At the r2SCAN+rVV10 level, LiAt (lithium astatide) (space group P6_3mc, No. 186) shows a relative total energy ΔE of the NaCl-type polymorph of -10 meV per atom.